First-principles data

compound  symmetry  system  theory  number of unpaired electrons (q = +1)  number of unpaired electrons (q = 0)  number of unpaired electrons (q = -1)
Ge2SiAs3  C2/m  O on As's site, site 4i at 0.34 0 0.33  r2SCAN+rVV10 with HSE06 band edges  0.00  1  0.00